{"compound": "LiAg3Cl4", "space_group": "I-42m", "method": "MACE-MPA-0+D3(BJ) (machine-learned potential)", "arithmetic mean of the Voigt and Reuss shear moduli [GPa]": 1.27, "isotropic Young's modulus in the Voigt–Reuss–Hill (VRH) scheme [GPa]": 3.76, "c11 [GPa]": 33.66, "c12 [GPa]": 33.07, "c13 [GPa]": 30.97, "c33 [GPa]": 32.59}
{"compound": "ordered AlP0.25As0.25Sb0.5", "space_group": "Cm", "system": "(010) surface, 10.4 Å slab", "method": "HSE06", "mean nearest-neighbour (NN) spacing [Å]": 2.448, "height difference between the highest and lowest nuclei in the film [Å]": 9.068, "shortest interatomic distance d_min [Å]": 2.317}
{"compound": "InSb-IV", "space_group": "Cmcm", "system": "substitutional Ge on the Sb site (6-fold site), 1 out of 12", "method": "LDA", "remark": "doubtful", "DOS within ~0.4 eV of E_F [states/eV per atom]": 0.382}
{"compound": "Nb2Fe", "space_group": "I4/mmm", "system": "neutral Fe monovacancy, supercell of 27 atoms, under niobium-rich conditions", "method": "HSE06", "remark": "doubtful: it includes the strain energy of another functional's geometry", "formation energy [eV]": 2.03}